Simulation summary

Crystal	Symmetry	System	Functional	Remark	Result
gas-phase dissociative electron attachment e⁻ + EtC≡CEt → CH3CH2CC⁻ + C2H5	-	parent molecule: 3-hexyne	ωB97M-V//ωB97X-D3(BJ)	not checked against measurements	thermochemical onset at 0 K 2.47 eV
the reaction SiCl2I* → SiCl2* + I* on Ni/Si-terminated NiSi(111)	-	-	rev-vdW-DF2	-	transition-state Si–I bond length for the bond being broken 3.33 Å; ν‡ (magnitude of the imaginary frequency, fixed slab) 73 cm⁻¹; net Bader charge of the adsorbate at the transition state -0.24 e; ZPVE correction to the forward barrier height -0.01 eV
amorphous InGaZnO4 generated with a cooling rate of 270 K/ps	-	O atom (bonded to 1 In and 2 Ga; 2.79 Å from the defect) at an O vacancy holding one H (charge +1; as H on metal; the missing O was bonded to 2 In and 1 Ga; nearest metals Ga at 1.9 Å, In at 2.1 Å, In at 2.5 Å, Ga at 3.5 Å and In at 3.5 Å)	r2SCAN	not checked against measurements; a learned potential made the glass; without the cell's charged background, about 0.2 eV higher per unit of positive charge; with the core hole its sign may differ	initial-state O 1s binding energy relative to the average for oxygen in the defect-free film 0.91 eV; O 1s binding energy shift without final-state effects, relative to the same atom in the absence of the defect 0.08 eV
initially bare bixbyite In2O3(111), after replacing 5.1 O per nm² by 2 F each	-	reaction O(surface) + F2(g) → 2 F(surface) + 1/2 O2(g), 1.78 nm² cell	HSE06//r2SCAN+rVV10	not checked against measurements; a rebuilt layer, which a real surface needn't reach	average ΔE of reaction over the coverage range from zero to the present coverage -4.62 eV
pair of neutral P and Xe atoms in vacuum	-	most stable electronic state found, E = 0 for the dissociated atoms	scalar-relativistic CCSD(T)	not checked against measurements	two-body interaction energy at 3 Å separation 0.446 eV; two-body interaction energy at 3.25 Å separation 0.198 eV; two-body interaction energy at 3.5 Å separation 0.077 eV; two-body interaction energy at 3.75 Å separation 0.021 eV
4H-SiC(0001) with a full monolayer of hydrogen atop the surface silicon atoms	-	Mo atom (in ClMoO2; bonded to 2 O and Cl, and to Si of the surface) of the adsorbed product of the step Si-H* + MoO2Cl2 → Si-MoO2Cl* + HCl, adsorbate coverage of 1.02 per nm²	r2SCAN on r2SCAN+rVV10 geometries	the product may have lower forms; less sure, as electrons probably drifted into a level that the hole pulls down	final-state partial charge on Mo from Bader analysis, including the charge of the core hole 1.69 e; Bader electron gain ΔN of the adsorbate in response to core ionization (overestimates the transferred charge) 0.61
RhAl (rhodium aluminide)	Pm-3m, no. 221	W dopant on an Al site (W_Al)	PBEsol + defect scattering theory	not checked against measurements	dρ_0/dc (c → 0) 33.7 μΩ cm per at.%
thermal ALD of CoAl on Al/Co-terminated CoAl(110) from Co(iPr-amd)2, then AlH(CH3)2	-	doses: 10 Pa for 2 s then 100 Pa for 10 s, with 5 s purges, iPr-amd: N,N'-diisopropylacetamidinate	a mean-field microkinetic model on rev-vdW-DF2 (worse than guessing on published processes)	this model missed its lab check; the precursor already loosens a ligand as it lands; the model has no sink for the precursor's carbon, so any that stays limits growth; the cycles deposit an excess of the co-reactant's metal, with solid C favoured	net Al deposition per ALD cycle at 400 °C 3.6 atoms/nm²; net Co deposition per ALD cycle at 400 °C 0.00 atoms/nm²
solid W(C2HF6P)(CO)5 (C2HF6P has SMILES FC(F)(F)PC(F)(F)F)	-	molecular crystal, space group P-1, 2 formula units per primitive cell	rev-vdW-DF2	this method missed its lab check on differences between like compounds	zero-point energy contribution to the sublimation enthalpy -3.6 kJ/mol
Cu(P(CH3)3)(acac) adsorbed on Cu(111)	-	acac: acetylacetonate	detailed balance with unit sticking on r2SCAN+rVV10//rev-vdW-DF2	the same calculation in rev-vdW-DF2 missed its lab check on binding energies	log10 of the desorption rate constant in s⁻¹ at 200 °C -6.2; log10 of the desorption rate constant in s⁻¹ at 300 °C -2.0; log10 of the desorption rate constant in s⁻¹ at 400 °C 1.0
reaction dmpd* + O* → CH3C(CH)CHC(CH2)CH3* + OH* on Ru(10-15)	-	dmpd: 2,4-dimethylpentadienyl	rev-vdW-DF2	this method missed its lab check	activation barrier with respect to the separately adsorbed reactants 1.91 eV
Ni at the Σ3 (111)[1-10] symmetric tilt grain boundary in bcc Mo	-	one solute atom per 0.69 nm²	RPBE	the same calculation in r2SCAN missed its lab check	solute segregation energy to the lowest-energy site from a substitutional site in bulk Mo (negative if bound) -1.35 eV
amorphous multicomponent oxide with In, Ga and Zn cations in a mole ratio of 10:1:1	-	In atom (bonded to 5 O; 2.56 Å from the defect) at an O vacancy (charge +2; the missing O was bonded to 3 In; nearest metals In at 1.9 Å, In at 2.2 Å, In at 2.6 Å, In at 3.5 Å and In at 3.7 Å)	LAK on r2SCAN geometries	such values missed their lab check, which had only other elements; a learned potential made the glass; the structure isn't a minimum in HSE06; includes a lasting rearrangement of the glass	¹¹⁵In C_Q -318 MHz
amorphous Al2O3 with 7.2 OH/nm²	-	tetrakis(dimethylamido)molybdenum adsorbed on a full inhibitor layer of (dimethylamino)trimethylsilane (bound by SiMe3(NMe2) + H* → SiC3H9* + C2H7N; 2.7 per nm²), less one molecule per cell,, 1.11 nm² supercell	transition-state theory on rev-vdW-DF2//r2SCAN+rVV10	not checked against measurements; one patch of a glass that a learned potential made; the slab has a lower form; with estimated vibrations	Arrhenius parameter E_a of molecular desorption at 250 °C 0.66 eV; lg(k_des/s⁻¹), molecular desorption, T = 150 °C 10.8; lg(k_des/s⁻¹), molecular desorption, T = 250 °C 12.3
single K atom on freestanding 1H-MoTe2 monolayer with an Te divacancy formed by removing the top and bottom Te atoms of one column	-	-	RPBE on r2SCAN+rVV10 geometries	the same calculation in r2SCAN+rVV10 missed its lab check	maximum binding energy over all sites, relative to the free atom (positive = bound) 1.74 eV; energy change from an adatom on the pristine sheet to the most stable site -0.92 eV
gaseous Se(OH)⁺	-	triplet, cation of: hydroxoselenium	B2GP-PLYP-D3(BJ)//ωB97X-D3(BJ)	the singlet is spin-contaminated, so the true gap is probably about twice this	singlet–triplet electronic energy gap (E_S − E_T) 0.33 eV
Mg/Si co-substituted wurtzite GaN with cation-site fractions of 25% Mg and 25% Si	-	unstressed, one Ga24Mg12Si12N48 SQS, uniform polarity inversion across the flat-layer hexagonal state	HSE06 on r2SCAN+rVV10 geometries	-	calculated band gap (at the transition state) 2.81 eV
amorphous SiO2 with a surface OH density of 4.1 nm⁻²	-	etch step (*O)2SiF2 + HF(g) + iPrOH(g) → (*O)SiF3 + *OH + CH3(CH(CH3)(OH))(g) (HF breaking the Si-O back bond, with iPrOH as the proton's relay; once the site has reacted with 1 HF), Si site with initial bond lengths Si-F 1.57, 1.58 Å and Si-O 1.60, 1.61 Å, breaking the 1.61 Å bond, 1.45 nm² cell	HSE06-D3(BJ)//r2SCAN+rVV10	not checked against measurements; one patch of a glass that a learned potential made; one site of one small amorphous model; the surface is metastable, as it has a lower form	total adsorption energy of the two co-adsorbed reactants (negative for exothermic adsorption) -1.50 eV; reaction energy from separated reactants to separated products -0.55 eV; energy of the adsorbed products relative to the separated reactants -1.25 eV; desorption energy E_des of the volatile product 0.70 eV
layered hexagonal (held flat) Al0.75Sc0.25N with Ga on 16.7% of the cation sites	-	clamped to the wurtzite phase's (0001) plane at 0% biaxial strain, one quasi-random Al28Sc12Ga8N48 cell	LDA	not checked against measurements	film energy relative to the wurtzite-type film 295.2 meV per formula unit
CaAu5	F-43m	r2SCAN structure	HSE06 + Boltzmann transport with a constant mean free path	the same calculation in r2SCAN missed its lab check	weak-field ordinary Hall coefficient at 295 K -1.25 ×10⁻¹⁰ m³/C
reaction O2* → 2 O* on Si-terminated hexagonal MoSi2(10-11)	-	-	harmonic transition-state theory on optB88-vdW//rev-vdW-DF2	the same calculation in rev-vdW-DF2 missed its lab check on barriers; it probably has a faster way to split	log10(k_f/s⁻¹) at 200 °C 13.0; log10(k_f/s⁻¹) at 300 °C 13.1; log10(k_f/s⁻¹) at 400 °C 13.1; log10 of the reactive sticking coefficient at 300 °C 0.0
diamond-cubic Ge	Fd-3m	H on Ge's site	r2SCAN with HSE06 band edges	an unsure finite-size correction; spin-orbit coupling matters here, and is left out; a less sure level; a charge may not be stable; this method missed its lab check	(−/2−) double acceptor level above the valence band 0.43 eV; (−/2−) double acceptor level below the conduction band 0.33 eV
oxygen vacancy with added nitrogen near the interface between HfO2 and (001) silicon	-	0.3 Å into the amorphous HfO2 from interface 1, the upper (001) face of Si against HfO2	HSE06	one site in one model	integrated spin density in charge state -1 0.00 Bohr magnetons; nearest-neighbour distance of the N atom (N–Si), q = -1 1.705 Å; partial charge of the nitrogen atom from intrinsic atomic orbitals, charge state -1 -1.09 e
the fifth transition state in the aqueous cleavage of the Si-N bond of Si(NH2)2(OH)-NHSiH3 (a cluster model of silicon nitride) by water (helped by H2PO4⁻)	-	3 further explicit waters, etchant at 1 mol/L, associative path; at this point: Si-O breaks	ωB97M-V/SMD//B3LYP-D4	-	Si–N(leaving group) Wiberg bond index 0.74; IAO charge on the central Si atom 1.79 e; IAO charge q(N) of the leaving atom -1.20 e
a free-standing (100) film of 4 cation layers cut from tetragonal (P42/nmc) Hf0.5Zr0.5O2	-	indexed on a 3.6 × 3.6 × 5.2 Å cell, Hf and Zr in alternate planes, bare	HSE06 on r2SCAN+rVV10 geometries	not checked against measurements; the film left that phase as it relaxed, and what it became depends on the search; the k-mesh can miss a band edge	two-surface average ionization energy (IE) 6.80 eV; electron affinity χ (two-surface average) 1.69 eV; calculated band gap (counting any surface states) 5.11 eV
wurtzite AlN with Mg on 16.7% of the cation sites and Ta on 8.33% of the cation sites	-	(0001) film at -3% biaxial strain, one quasi-random Al36Mg8Ta4N48 cell, lowest unconstrained path found for polarization reversal in 48 formula units	r2SCAN	not checked against measurements	ferroelectric switching energy barrier 89.0 meV per formula unit
monoclinic HfO2	P21/c	Nb on Hf's site, charge -1, spin 1, about C1 symmetry, nucleus: O with 3 Hf at 2.13 to 2.21 Å and 1 Nb at 2.22 Å, 2.22 Å from the atom with the most spin	r2SCAN on HSE06 geometries	in a test radical the isotropic part was over 25% off the all-electron value	isotropic hyperfine parameter a for ¹⁷O -1.57 MHz; ¹⁷O anisotropic HFCC A_aniso (A∥ = A_iso + 2A_aniso) -1.68 MHz
w-aluminum nitride	-	Sr dopant on an Al site (Sr_Al)	HSE06	-	d_NN(Sr–N) at q = +2 2.28 Å; Sr off-site displacement, q = +2 0.14 Å; d_NN(Sr–N) at q = +1 2.28 Å; Sr off-site displacement, q = +1 0.16 Å; d_NN(Sr–N) at q = 0 2.27 Å; Sr off-site displacement, q = 0 0.14 Å
tetragonal Hf0.5Zr0.5O2 (P42/nmc) whose cation sites are 6.25% Y and 6.25% Gd and whose O sites are 3.12% vacant for charge compensation	-	cell and ions relaxed to zero stress, single Hf14Zr14Y2Gd2O62 SQS cell	r2SCAN	not checked against measurements; the tetragonal cell is distorted, and is tetragonal only on average; nearer to cubic than to tetragonal	pseudocubic lattice parameter, shortest axis 5.132 Å; length of the middle pseudocubic axis 5.144 Å; longest pseudocubic lattice constant 5.147 Å
Zr5Te4	I4/m, no. 87	geometry optimized at the r²SCAN level	HSE06	-	Fermi velocity averaged over the Fermi surface 3.62 ×10⁵ m/s
β-Si3N4 (0001) facet functionalized with NH2 at 6.0/nm² and NH at 6.0/nm²	-	surface N atom (bonded to 2 H, and to F of the adsorbate; donating an H bond to F, donating an H bond to N; 1.6 Å above the adsorbate-free surface's top heavy atom) beside reacted F2 (split into FH2N (with NH2 from the slab, with no bond to the surface) and F (on Si)), adsorbate coverage of 0.67 per nm²	HSE06 ΔSCF on r2SCAN+rVV10 geometries	its lab check passed, but had no case like this; other products may be lower; less sure, as electrons probably drifted into a level that the hole pulls down	E_B(N 1s) (adsorbate-free surface E_vac = 0, calibrated to one experimental line) 405.38 eV; XPS chemical shift of N 1s from the substrate component 4.94 eV
layer of P adatoms on Si-terminated IrSi (011) (axes b < a < c)	-	surface cell area 1.57 nm²	RPBE//rev-vdW-DF2	not checked against measurements	E_f per adsorbate at 0.6 nm⁻² (average, referenced to PH3(g) and H2(g)) -0.49 eV; E_f per adsorbate at 5.1 nm⁻² (average, referenced to PH3(g) and H2(g)) -0.52 eV; E_f per adsorbate at 7.6 nm⁻² (average, referenced to PH3(g) and H2(g)) -0.52 eV; E_f per adsorbate at 10.2 nm⁻² (average, referenced to PH3(g) and H2(g)) -0.53 eV; E_f per adsorbate at 10.8 nm⁻² (average, referenced to PH3(g) and H2(g)) -0.48 eV; E_f per adsorbate at 15.3 nm⁻² (average, referenced to PH3(g) and H2(g)) -0.22 eV